Simulation summary

When Ba2SnBi2 (100) (Cmc2_1) (film 7.0 angstroms in thickness) is calculated with HISS, the calculated band gap is 0.36 eV.
When the (0001) surface of Mg2PdAl (P63/mmc) (4.3 Å film) is calculated with HSE06, the calculated band gap is 0.00 eV.
We ran r²SCAN on Mn2Ga5 (100) (P4/mbm) (film 8.7 angstroms in thickness) and found that its calculated band gap is 0.00 eV.
When a (110) surface slab of PtAu3 (slab thickness ca. 8 Å, Miller indices {100} referred to the underlying cubic lattice) is calculated with PBEsol, the calculated band gap is 0.00 eV.
When Sr6SiGeO2 (Pmn2_1) is calculated with PBE0-1/3, the calculated band gap is 1.75 eV.
When SrMnSi (P4/nmm) is calculated with HSE06, the calculated band gap is 0.00 eV.
We ran HSE06 on Rh2PtIn (100) (I4/mmm) (film 4.0 angstroms in thickness) and found that its calculated band gap is 0.00 eV.
We ran sX-LDA on CsAg3Se2 (C2/m) and found that its calculated band gap is 0.86 eV.
We ran HSEsol on Nb4Co4SiGe3 (P-43m) and found that its calculated band gap is 1.65 eV.
When YScInN3 (010) (Pmmn) (film 7.1 angstroms in thickness) is calculated with HISS, the calculated band gap is 2.80 eV.
When Sc3In2Se6 (010) (C2/m) (film 17.3 angstroms in thickness) is calculated with HSE06, the calculated band gap is 0.00 eV.
When Mo3Ru2Ni (11-20) (P-6m2) (film 8.2 angstroms in thickness) is calculated with HISS, the calculated band gap is 0.00 eV.
When V3B4 (010) (Immm) (film 4.5 angstroms in thickness) is calculated with HSE06, the calculated band gap is 0.00 eV.
When In4PAsBi2 (Amm2) is calculated with SCAN0 (remark: doubtful: the run may have ended in a false, metastable or unconverged electronic or spin state), the calculated band gap is 0.60 eV.
We ran HSE06 on AgCu2Zn3 (110) (P4/mmm) (film 8.0 angstroms in thickness) and found that its calculated band gap is 0.00 eV.
When CaBe2N2 (100) (I4/mcm) (film 8.3 angstroms in thickness) is calculated with GW (G0W0 from PBE), the calculated band gap is 3.55 eV.